Calculated properties

Co3Pt (space group I4/mmm) by MACE-MPA-0 (machine-learned potential) → lowest optical phonon frequency at Γ (imaginary shown as negative) 94.30 cm⁻¹
Ga2In5N7 (space group R3m) by SG4 → lowest optical phonon frequency at Γ (imaginary shown as negative) 39.67 cm⁻¹
Ag2HgSc3 (space group P4/mmm) by PET-OMat-S (machine-learned potential) → lowest optical phonon frequency at Γ (imaginary shown as negative) 61.17 cm⁻¹
ZrTi2VC4 (space group C2/m) by GFN1-xTB (tight binding) → lowest optical phonon frequency at Γ (imaginary shown as negative) 175.6 cm⁻¹
F6MoTl (space group Fm-3m) by MACE-MPA-0 (machine-learned potential) → lowest optical phonon frequency at Γ (imaginary shown as negative) 25.16 cm⁻¹
AlMgNi2 (space group P4/mmm) by DFT-HSE06 → lowest optical phonon frequency at Γ (imaginary shown as negative) 164.3 cm⁻¹
Au4Pb (space group I4/m) by PET-OMAD-S (machine-learned potential) → lowest optical phonon frequency at Γ (imaginary shown as negative) 28.20 cm⁻¹
LaAgAuGa2 (space group P4/nmm) by DFT-HSE06 → lowest optical phonon frequency at Γ (imaginary shown as negative) 35.59 cm⁻¹
Ca2NbO4 (space group I4/mmm) by MACE-MPA-0 (machine-learned potential) → lowest optical phonon frequency at Γ (imaginary shown as negative) -102.3 cm⁻¹
Cu2La2Se5 (space group P42/m) by MACE-MPA-0 (machine-learned potential) → lowest optical phonon frequency at Γ (imaginary shown as negative) 40.41 cm⁻¹
AlTa3C4 (space group C2/m) by MACE-MPA-0 (machine-learned potential) → lowest optical phonon frequency at Γ (imaginary shown as negative) 96.31 cm⁻¹
Al2Au2S3Se (space group C2) by DFT-PBEsol → lowest optical phonon frequency at Γ (imaginary shown as negative) 32.71 cm⁻¹, orientationally averaged electronic relative permittivity ε_r,∞ 8.080, polarization-averaged long-wavelength refractive index 2.842
Ge2La2Lu2O (space group I4/mmm) by DFT-r2SCAN → lowest optical phonon frequency at Γ (imaginary shown as negative) 69.50 cm⁻¹
AgIn2AsS4 (space group Pmn21) by MACE-MPA-0 (machine-learned potential) (remark: doubtful: it relaxed to a cell whose proportions differ from the given one's by over 8%) → lowest optical phonon frequency at Γ (imaginary shown as negative) -37.76 cm⁻¹
ZrB12 (space group Fm-3m), +1.2% biaxial strain in the (111) plane by DFT-r2SCAN → lowest optical phonon frequency at Γ (imaginary shown as negative) 187.2 cm⁻¹
Cl2MgSSr (space group P2/m) by rVV10 → lowest optical phonon frequency at Γ (imaginary shown as negative) 58.23 cm⁻¹
Al5Co4W (space group P4/mmm) by DFT-PBEsol → lowest optical phonon frequency at Γ (imaginary shown as negative) 81.99 cm⁻¹
AgLi2LaBi2 (space group P-3m1) by optB86b-vdW → lowest optical phonon frequency at Γ (imaginary shown as negative) 38.80 cm⁻¹
AsLi3Se4 (space group P-43m) by MACE-MPA-0 (machine-learned potential) → lowest optical phonon frequency at Γ (imaginary shown as negative) 64.95 cm⁻¹
Co5Cu2Ni3 (space group Amm2) by SevenNet-l3i5 (machine-learned potential) → lowest optical phonon frequency at Γ (imaginary shown as negative) 68.27 cm⁻¹
Co2CuFe2Ga2Ni (space group P-4m2) by DFT-PBEsol → lowest optical phonon frequency at Γ (imaginary shown as negative) 137.9 cm⁻¹
Sc2Pd11AuIn2 (space group I4/mmm) by PET-OMat-S (machine-learned potential) → lowest optical phonon frequency at Γ (imaginary shown as negative) 71.20 cm⁻¹
La3RhSe2 (space group I4/mmm) by DFT-PBEsol → lowest optical phonon frequency at Γ (imaginary shown as negative) 53.18 cm⁻¹
Ba2INi (space group P21/m) by PET-OMat-S (machine-learned potential) → lowest optical phonon frequency at Γ (imaginary shown as negative) 18.70 cm⁻¹
Cu2Se2SnTe2Zn (space group C2) by PET-MAD-S 1.6 (machine-learned potential) → lowest optical phonon frequency at Γ (imaginary shown as negative) 58.45 cm⁻¹
LaMgHfAs3 (space group P21/m) by PET-MAD-S 1.6 (machine-learned potential) → lowest optical phonon frequency at Γ (imaginary shown as negative) 42.71 cm⁻¹
Br2Cl2Cs2F2Ti (space group Fmmm) by PET-MAD-S 1.6 (machine-learned potential) → lowest optical phonon frequency at Γ (imaginary shown as negative) -29.20 cm⁻¹
dimagnesium silicide (space group Fm-3m) by DFT-PBEsol → lowest optical phonon frequency at Γ (imaginary shown as negative) 261.2 cm⁻¹
BiS5SbSn2 (space group Cmc21) by PET-OMat-S (machine-learned potential) → lowest optical phonon frequency at Γ (imaginary shown as negative) -25.19 cm⁻¹
Ta5W4Al (space group P4/mmm) by DFT-PBEsol → lowest optical phonon frequency at Γ (imaginary shown as negative) 47.99 cm⁻¹
NZnZr2 (space group Cmcm) by MACE-MPA-0 (machine-learned potential) → lowest optical phonon frequency at Γ (imaginary shown as negative) 83.89 cm⁻¹
AlCo4Ni3 (space group P4/mmm) by MACE-MPA-0 (machine-learned potential) → lowest optical phonon frequency at Γ (imaginary shown as negative) 141.7 cm⁻¹